DFT results

Within rev-vdW-DF2, BaSr2Bi4I2 (I4/mmm) is found to have a ρ of 6.97 g/cm^3 and a density of states at the Fermi level of 0.295 per eV per atom.
Within HSE06, K2Mg(SeO3)2 (R-3m) is found to have a theoretical smallest direct band-gap energy Eg,dir of 6.17 eV, a ρ of 3.57 g/cm^3 and a formation energy ΔEcp relative to the most competing phases of -4 meV per atom.
KAs2F7 (Fmm2) was studied in r2SCAN+rVV10, where its ρ equals 3.38 g/cm^3, its formation energy ΔEcp relative to the most competing phases equals 32 meV per atom and its cohesive energy (E_coh) equals 3.79 eV atom⁻¹.
Within a constant relaxation time in r2SCAN with spin-orbit coupling, Li4CaBi2 (R-3m) (temperature: 600, doping: 20) is found to have a Seebeck coefficient at 600 K and an electron concentration of 10²⁰ cm⁻³ in the constant relaxation time approximation of -222 uV/K and a constant-relaxation-time thermoelectric power for 10²⁰ holes/cm³ at 600 K of 126 uV/K.
Dy3GaS6 (Cmc2_1) was studied in r2SCAN, where its ρ equals 5.47 g/cm^3 and its formation energy ΔEcp relative to the most competing phases equals -8 meV per atom. In experiments on it, the density is 5.58 g/cm³ (orthorhombic, X-ray density).
Within r2SCAN with independent particles and HSE06's gap, K2Te3 (C2/c) (gap: HSE06, wavelength: 589, thickness: 500) is found to have a high-frequency dielectric constant ε∞ in the independent-particle approximation of 7.87.
Within r2SCAN+rVV10, K3BC2N2 (Imm2) (remark: without LO-TO splitting) is found to have a highest-frequency Γ mode without LO–TO splitting of 1906 cm^-1.
Sc2TlC (P-3m1) was studied in r2SCAN, where its formation energy equals -0.6 eV atom⁻¹.